Calculations on a nearest-neighbor Sn_{Hf}–W_{Hf} pair in m-HfO₂ (charge +1, spin 1/2, about C1 symmetry, nucleus: O with 1 W at 1.93 Å and 2 Hf at 2.17 Å, 1.93 Å from the atom with the most spin) with DFT-HSE06 (remark: the sign means little, as η is near 1) yield an oxygen-17 quadrupole coupling constant (QCC) of 2.52 MHz and a ηQ of 0.98.